Calculated properties

Eu₂NF₂ in P3m1 / r2SCAN meta-GGA / density 7.44 g/cm3 / formation energy with respect to competing phases 119 meV/atom / crystal binding energy relative to isolated atoms 4.97 eV per atom / Fermi-level density of states 1.34 per eV per atom
CuFeS₂ in I4̄2d / r2SCAN+rVV10 / highest magnetic moment on any atom 3.34 Bohr magnetons / saturation magnetization 0.00 T / FM stabilisation energy against the most favourable competing order -400 meV per magnetic atom [experimental value: ordered moment 3.8 μB (chalcopyrite, for Fe)]
Al-doped 4H-SiC (N_Al = 10^18 cm⁻³, T_growth = 1700 °C, anion share = 1) / our DFT code (r2SCAN) (remark: an upper limit) / compensating charge density (log10 of the value in cm⁻³) 12
Sr2MnFeO6 in P-6m2 / r2SCAN+U (remark: the magnetic order is undecided) / highest magnetic moment on any atom 3.50 Bohr magnetons / saturation magnetization 0.68 T / absolute value of the spin polarization at EF 100 % / FM stabilisation energy against the most favourable competing order 1 meV per magnetic atom
ScMnAs in P6̄2m / r2SCAN meta-GGA / net spin moment 1.0 Bohr magnetons per atom
Cs4S5 in Cm / r2SCAN+rVV10 / formation energy from the elements -1.0 eV per atom
(001)-oriented PbGeS₂ surface in P2₁ / r2SCAN+rVV10 / surface energy σ 0.3 J/m^2
(101̄0)-oriented TiW₂Os₃N₂ surface in P3̄m1 / r2SCAN meta-GGA / WF 4.9 eV
Ba₂La₅Cu₁₂ in P6/mmm / r2SCAN meta-GGA / net spin moment 0.0 Bohr magnetons per atom
NbS₂Br₂ in P1̄ / r2SCAN+rVV10 / calculated E_gap 1.7 eV
Li₂PbZnO₄ in I4̄, gap: HSE06 / the Bethe-Salpeter equation (on r2SCAN's bands, from HSE06's gap) / first bright exciton energy (based on the HSE06 gap) 2.17 eV
Pt₃Ge/Ru(0001) at 150 °C / our DFT code (PBE) / lowest energy of exchange with the subsurface layer 0.94 eV / frequency of the M–CO stretching mode for atop-bound CO 458 1/cm / C–O stretching frequency of atop CO 2067 1/cm / desorption temperature 327 K / surface coverage of adsorbed CO 0.25 ML
GaSe doped with cadmium (10^16.6 atoms/cm³) and oxygen (10^16 atoms/cm³) and grown in 10^0 bar of hydrogen at 575 °C and anion share 1 / VASP (PBEsol with hybrid band edges) / log₁₀ of the free-hole density nh in cm⁻³ 16.08 / compensating charge density (log10 of the value in cm⁻³) 15.55 / log₁₀ solid solubility (cm⁻³) 16.38 / solute supersaturation Δμ 0.0719 eV
CsCl-type PdIn / r2SCAN meta-GGA / net spin moment 0.0 Bohr magnetons per atom
NiPdO₄ in P2/c / r2SCAN+rVV10 / density 6.01 g/cm3 / crystal binding energy relative to isolated atoms 4.14 eV per atom
La₅Sn₃ in I4/mcm / GGA-PBE / formation energy from the elements -0.7 eV per atom
ZrSnO₄ in P2/c / HSE06 hybrid DFT / calculated smallest direct band-gap energy Eg,dir 5.42 eV
PaNi₂Si₂ in I4/mmm / r2SCAN meta-GGA / density 9.09 g/cm3 / formation energy with respect to competing phases -87 meV/atom / crystal binding energy relative to isolated atoms 5.79 eV per atom / Fermi-level density of states 0.46 per eV per atom
face-centered cubic Th / GGA-PBE / net spin moment 0.0 Bohr magnetons per atom
BeNiF6 in P-1 / r2SCAN+rVV10 / atomic volume 12 Å^3/atom
La₂SnI₂ in R3̄m / vdW-DF3-opt2 / net spin moment 0.0 Bohr magnetons per atom
TiSe₃ in P2₁/m / vdW-DF-cx / atomic volume 22 Å^3/atom
PtIrCl₈ in C222 / HSE06 hybrid DFT / calculated smallest direct band-gap energy Eg,dir 2.46 eV
layer of TiN (thickness 4 nm) with Al atoms along the Σ = 5 (210) CSL boundaries / our DFT code (PBE) with saddles / base-10 logarithm of the lifetime in hours 2.74 / solution energy of copper 0.924 eV / Cu migration barrier 0.770 eV / interfacial energy of the grain boundary 1.55 J/m^2
Si: the Si(001) surface with 1 C and 2 O added, structure 9d3507 / our DFT code (PBEsol) / relative energy (starting structure = 0) -1.43 eV
Ag₃Pd on Pd(111) at 100 °C and 10000 Pa / our DFT code (PBE) (remark: counted from water less hydrogen) / energy of O(ads) 1.96 eV
(111)-oriented L21 ScCu₂Al surface / GGA-PBE / surface energy σ 1.5 J/m^2
LAU-type SiO2 with 6 S bridges / our DFT code (PBE-D4) / optical refractive index 1.572 / static dielectric constant 3.98 / density 1.90 g/cm3
Hg2GeO4 in C2/c / HSE06 hybrid DFT / calculated E_gap 2.5 eV
RbTa₂PSe₂ in P6₃/mmc / r2SCAN+rVV10 / atomic volume 20 Å^3/atom
Sr₂CeO₄ in Pbam / r2SCAN+U / atomic volume 16 Å^3/atom
PaIr₃Be in Pm3̄m / HSE06 hybrid DFT / calculated E_gap 0.0 eV